First-principles data

Crystal & Space group & Case & Theory & Result \\
\hline
NbSi2 (niobium disilicide) & P3112 & substitutional Ta on the Nb site (TaNb), 1/9 substitution & optB88-vdW & density of electronic states g(E) within roughly 0.4 eV on either side of the Fermi level 0.313 states/eV per atom \\
clinopyroxene MgGeO3 & C2/c & (001) surface, 5.1 Å film & GGA-PBE & ionization energy 6.3 eV \\